Calculated properties

Compound, Space group, Case, Functional, Remark, Result
Ga2TeSe, -, sheet, PBE+D3(BJ), doubtful, EA 3.81 eV
tin diselenide, -, "isolated sheet, bilayer, parallel stacking, Se above subsurface Se", PBE+D3(BJ), -, interlayer binding energy Eb of the two sheets 0.351 J/m2
tetragonal BaSrCuO2Te, "P4/mmm, No. 123", 2/2 superlattice, GGA-PBE, -, enthalpy of formation -1.71 eV/atom
Bi2Te2Se, -, isolated sheet, revPBE+D3(BJ), -, calculated min. direct gap 1.284 eV
C15 HfNi2, Fd-3m, -, LDA (VWN), -, N(E) within ~0.4 eV of EF 0.793 states/eV per atom
BaSrPt2As2, P-3m1, -, GGA-PBEsol, -, enthalpy of formation -0.98 eV/atom
rhombohedral LaYCF, "R-3m, No. 166", 4/4 superlattice, GGA-PBEsol, -, mass per unit volume 6.197 g/cm3; mean nearest-neighbor separation 2.523 Å; unit cell dimension a 3.622 Å; lattice parameter c 73.25 Å; average distance from La to its 6 nearest neighbors 2.682 Å; average distance from Y to its 6 nearest neighbors 2.509 Å
zinc thioaluminate, -, "isolated sheet, bilayer, parallel stacking, S above subsurface S", PBE+D3(BJ), -, unit cell dimension a 3.629 Å; mean nearest-neighbor separation 2.280 Å; z_max − z_min of the atomic positions 20.85 Å; vertical separation of the two layer centers 11.84 Å